First-principles data

TaSi (P213, #198) was studied in r²SCAN, where its bulk resistivity at room temperature equals 19.5 uOhm cm. Within PBEsol+U+D3(BJ), Zn2BiSbO6 (R-3, #148) is found to have a minimum optical phonon frequency ω_min at the Γ point (imaginary modes negative) of 55.10 cm⁻¹, a one-third of the trace of the high-frequency dielectric tensor of 5.107, a direction-averaged n(0) of 2.260 and a signed birefringence (n_ε − n_ω) of 0.108. Within PET-OMAD-S (machine-learned potential), Ag3PSe4 (P-43m, #215) is found to have a longitudinal sound velocity v_l (polycrystalline) of 3.592 km/s, an isotropic aggregate V_S of 1.539 km/s and a Debye temperature from elastic constants of 178.7 K. Within rVV10, F (P63/m, #176) (at 2 GPa) (remark: without LO-TO splitting) is found to have a highest Γ-point phonon frequency of 944 cm⁻¹. Zr5Zn (P-62m, #189) was studied in r²SCAN, where its density of electronic states g(E) within roughly 0.2 eV on either side of the Fermi level equals 0.857 states/eV per atom, its G_H equals 44.63 GPa, its Young's modulus (Voigt–Reuss–Hill average) equals 115.4 GPa, its C11 equals 148.7 GPa, its C12 equals 54.17 GPa and its C13 equals 66.70 GPa. Within r²SCAN, CaAl2Ge2O8 (P-3, #147) is found to have a minimum optical phonon frequency ω_min at the Γ point (imaginary modes negative) of 97.55 cm⁻¹, an average κ_L at room temperature of 6.445 W/m·K, a 300 K lattice thermal conductivity (LTC) transverse to the c axis of 7.227 W/m·K, a lattice thermal conductivity parallel to c (300 K) of 4.881 W/m·K and a lattice thermal conductivity (κ_xx + κ_yy + κ_zz)/3 at room temperature with one isotope per element of 6.501 W/m·K. Within LDA, LaNi3Cu2 (P6/mmm, #191) is found to have a density of electronic states g(E) within roughly 0.4 eV on either side of the Fermi level of 0.675 states/eV per atom. Within r2SCAN+SOC, Li2ZnSiS4 (I-42m, #121) is found to have a conduction-band effective mass of 0.29 m₀. TaNbNi (Fmmm) was studied in r²SCAN, where its density equals 11.86 g cm⁻³, its ⟨d_NN⟩ equals 2.561 Å, its lattice parameter a equals 4.849 Å, its length of lattice vector b equals 8.679 Å, its lattice parameter c equals 8.851 Å and its mean bond length between the Ni site and its 10 nearest neighbours equals 2.588 Å. AlInSi2S6 (Cm) (-1.2% uniaxial strain along [100]) was studied in rVV10, where its volume per atom equals 21.5 A^3/atom. Within r²SCAN, PbZnSnS3 (P3m1) (remark: doubtful: it includes the strain energy of another functional's geometry) is found to have a heat of formation of -0.53 eV/atom. Within PBEsol, Sn4S2SeTe (R3m, #160) is found to have a heat of formation of -0.41 eV/atom. Within PBEsol, Sc2N (I41/amd) is found to have a volume per atom of 15.5 A^3/atom. Within PBEsol, Hf2RuCu (Fm-3m, #225) (+1.6% uniaxial strain along [110]) is found to have a density of electronic states g(E) within roughly 0.2 eV on either side of the Fermi level of 0.730 states/eV per atom, a ⟨v_F⟩ of 3.812 10⁵ m/s, an energy relative to the unstrained structure of 1.698 meV/atom and a uniaxial stress (tension positive) of 2.104 GPa. PdRh2 (Immm, #71) was studied in MACE-MPA-0 (machine-learned potential), where its G_H equals 97.76 GPa, its Young's modulus (Voigt–Reuss–Hill average) equals 254.9 GPa, its ν (Hill average) equals 0.304, its longitudinal sound velocity v_l (polycrystalline) equals 5.397 km/s, its isotropic aggregate V_S equals 2.866 km/s and its Debye temperature from elastic constants equals 390.8 K. In3Ga2As5 (I-4m2, #119) was studied in PBEsol, where its heat of formation equals -0.22 eV/atom. CuWS4 (P2/c, #13) was studied in r²SCAN (remark: without LO-TO splitting), where its highest Γ-point phonon frequency equals 444 cm⁻¹. Within MVS, Ga8TeSe7 (P3m1, #156) is found to have a direction-averaged hole mass m_h (harmonic mean) of 0.354 m₀. BaZn2Al3 (P6/mmm, #191) was studied in BLYP, where its volume per atom equals 22.7 A^3/atom. Within PET-OMat-S (machine-learned potential), EuLaZnIn (Imm2, #44) is found to have a volume per atom of 29.2 A^3/atom. Within rev-vdW-DF2, ilmenite-type LiNbO3 (+3% shear strain between [1-100] and [11-20]) is found to have a computed min. direct gap of 3.761 eV. Measurements on unstrained LiNbO3 (R3c) find a smallest direct gap of 3.8 eV (single crystal, optical absorption). Mg2AlGa3O8 (R-3m) was studied in HSE06, where its computed E_gap equals 5.38 eV. Within GFN1-xTB (tight binding), wurtzite BP (P63mc) (-2% biaxial strain in the (0001) plane) is found to have an energy relative to the unstrained structure of 13.43 meV/atom and a mean in-plane stress σ_∥ (positive = tensile) of -9.333 GPa. KLiCu2Br4 (I222, #23) (-0.5% uniaxial strain along [010]) was studied in PBEsol+D3, where its minimum optical phonon frequency ω_min at the Γ point (imaginary modes negative) equals 19.22 cm⁻¹. Within PBEsol, WGe2 (I4/mmm, #139) (-1% uniaxial strain along [110]) is found to have a density of electronic states g(E) within roughly 0.2 eV on either side of the Fermi level of 0.291 states/eV per atom, a ⟨v_F⟩ of 4.667 10⁵ m/s, an energy relative to the unstrained structure of 1.930 meV/atom and a uniaxial stress (tension positive) of -4.121 GPa. CsHHfF6 (P1, #1) was studied in HSE12, where its compression modulus equals 5 GPa. Sc2CS (R-3m, #166) was studied in r²SCAN, where its density of electronic states g(E) within roughly 0.2 eV on either side of the Fermi level equals 0.032 states/eV per atom. Zr2Pt2AlSb (I-42d) was studied in HSE06, where its heat of formation equals -1.25 eV/atom. Mo2C (P-3m1) was studied in r²SCAN (remark: without LO-TO splitting), where its highest Γ-point phonon frequency equals 600 cm⁻¹. ScNiRh2B2 (Cccm, #66) was studied in r2SCAN-L (remark: doubtful: the cell and its end members may not have kept one structure), where its ScRh3B2–ScNi3B2 mixing energy (P6/mmm endmembers as reference) equals 9.296 meV/atom. Within r2SCAN+D3(BJ), Sb4Se4I3Cl (Cm, #8) is found to have a volume per atom of 32.1 A^3/atom. VCuAl2 (P4/mmm) was studied in SCAN, where its computed E_gap equals 0.00 eV.